trigonal YF3 [P-3m1] was studied in GLLB-SC, where its computed band gap equals 13.24 eV.
The (10-10) surface of trigonal Sn3SSe2 [P-3m1] (d_slab = 14.4 Å) was studied in LAK, where its computed band gap equals 0.51 eV.